At the LDA level, VCuI2H in P2/m (remark: doubtful: it includes the strain energy of another functional's geometry) shows a formation enthalpy of 0.0 eV per atom.
At the r2SCAN+D3(BJ) level, ordered In0.25Ga0.75S in P3m1 (remark: doubtful: it includes the strain energy of another functional's geometry) shows a formation enthalpy of -0.8 eV per atom.
At the PBEsol+SOC level, ordered AlTe0.25Se0.25S0.5 in Pm (remark: doubtful: it includes the strain energy of another functional's geometry) shows a formation enthalpy of -0.6 eV per atom.
At the r2SCAN level, ordered PdGe0.5Si0.5 in P2_1/m shows a formation enthalpy of -0.5 eV per atom.
According to PBEsol, ordered Ge0.125Si0.875 in P-43m has a formation enthalpy of 0.0 eV per atom.
According to PBE+U, BaScMnO4 in Pnma has a formation enthalpy of -2.9 eV per atom.
According to PBEsol, BeMnN2 in P6_3/mmc has a formation enthalpy of -0.5 eV per atom.
According to SCAN, LiLaSnP2 in Pmmm (remark: doubtful: it includes the strain energy of another functional's geometry) has a formation enthalpy of -0.8 eV per atom.